a neutral Ca atom interacting with a neutral Sc atom in vacuum (lowest state identified, spin-unrestricted SCF) was studied in scalar-relativistic r²SCAN, where its number of excess majority-spin electrons at a distance of 1.1 Å equals 3, its number of excess majority-spin electrons at a distance of 1.2 Å equals 3, its number of excess majority-spin electrons at a distance of 1.3 Å equals 3, its number of excess majority-spin electrons at a distance of 1.4 Å equals 3, its number of excess majority-spin electrons at a distance of 1.5 Å equals 3 and its number of excess majority-spin electrons at a distance of 1.6 Å equals 3. a neutral Br atom interacting with a neutral Lu atom in vacuum (lowest state identified, spin-unrestricted SCF) was studied in scalar-relativistic r²SCAN (remark: spin-contaminated, so the true ground state's may differ), where its number of excess majority-spin electrons at a distance of 1 Å equals 0.00, its number of excess majority-spin electrons at a distance of 1.1 Å equals 2 and its number of excess majority-spin electrons at a distance of 1.2 Å equals 2. Within scalar-relativistic r²SCAN, a neutral S atom interacting with a neutral Ba atom in vacuum (lowest state identified, spin-unrestricted SCF) is found to have a number of excess majority-spin electrons at a distance of 0.25 Å of 4, a number of excess majority-spin electrons at a distance of 0.35 Å of 0.00, a number of excess majority-spin electrons at a distance of 0.4 Å of 0.00, a number of excess majority-spin electrons at a distance of 0.45 Å of 0.00, a number of excess majority-spin electrons at a distance of 0.5 Å of 2 and a number of excess majority-spin electrons at a distance of 0.6 Å of 2. Within scalar-relativistic r²SCAN, a neutral Be atom interacting with a neutral Ir atom in vacuum (lowest state identified, spin-unrestricted SCF) is found to have a number of excess majority-spin electrons at a distance of 1.6 Å of 1. an isolated pair of neutral Ca and Rh atoms (lowest electronic state found, spin-unrestricted) was studied in scalar-relativistic Hartree-Fock (remark: unlike r2SCAN's), where its number of excess majority-spin electrons at a distance of 0.4 Å equals 1. Within scalar-relativistic r²SCAN, an isolated pair of neutral W and Hg atoms (lowest electronic state found, spin-unrestricted) is found to have a number of excess majority-spin electrons at a distance of 0.45 Å of 0.00, a number of excess majority-spin electrons at a distance of 0.5 Å of 2, a number of excess majority-spin electrons at a distance of 0.6 Å of 2, a number of excess majority-spin electrons at a distance of 0.8 Å of 4, a number of excess majority-spin electrons at a distance of 0.9 Å of 4 and a number of excess majority-spin electrons at a distance of 1 Å of 4. Within scalar-relativistic r²SCAN, a neutral Co atom interacting with a neutral Hf atom in vacuum (lowest state identified, spin-unrestricted SCF) is found to have a number of excess majority-spin electrons at a distance of 1.4 Å of 1, a number of excess majority-spin electrons at a distance of 1.5 Å of 1, a number of excess majority-spin electrons at a distance of 1.6 Å of 1 and a number of excess majority-spin electrons at a distance of 1.8 Å of 1. Within scalar-relativistic r²SCAN, a neutral Zr atom interacting with a neutral Cd atom in vacuum (lowest state identified, spin-unrestricted SCF) is found to have a number of excess majority-spin electrons at a distance of 0.3 Å of 0.00, a number of excess majority-spin electrons at a distance of 0.35 Å of 4, a number of excess majority-spin electrons at a distance of 0.4 Å of 0.00, a number of excess majority-spin electrons at a distance of 0.45 Å of 2, a number of excess majority-spin electrons at a distance of 0.5 Å of 6 and a number of excess majority-spin electrons at a distance of 0.6 Å of 4. a neutral Li atom interacting with a neutral In atom in vacuum (lowest state identified, spin-unrestricted SCF) was studied in scalar-relativistic r²SCAN, where its number of excess majority-spin electrons at a distance of 1.4 Å equals 2, its number of excess majority-spin electrons at a distance of 1.5 Å equals 2, its number of excess majority-spin electrons at a distance of 1.6 Å equals 2, its number of excess majority-spin electrons at a distance of 1.8 Å equals 2, its number of excess majority-spin electrons at a distance of 2 Å equals 2 and its number of excess majority-spin electrons at a distance of 2.2 Å equals 2. Within scalar-relativistic ωB97M-V, a neutral Ti atom interacting with a neutral Ba atom in vacuum (lowest state identified, spin-unrestricted SCF) (remark: unlike r2SCAN's) is found to have a number of excess majority-spin electrons at a distance of 2 Å of 0.00. a neutral P atom interacting with a neutral Hg atom in vacuum (lowest state identified, spin-unrestricted SCF) was studied in scalar-relativistic r²SCAN, where its number of excess majority-spin electrons at a distance of 0.25 Å equals 1, its number of excess majority-spin electrons at a distance of 0.3 Å equals 1, its number of excess majority-spin electrons at a distance of 0.35 Å equals 1, its number of excess majority-spin electrons at a distance of 0.4 Å equals 1, its number of excess majority-spin electrons at a distance of 0.45 Å equals 1 and its number of excess majority-spin electrons at a distance of 0.5 Å equals 1. an isolated pair of neutral K and Fe atoms (lowest electronic state found, spin-unrestricted) was studied in scalar-relativistic PBE0 (remark: unlike r2SCAN's), where its number of excess majority-spin electrons at a distance of 1.6 Å equals 3.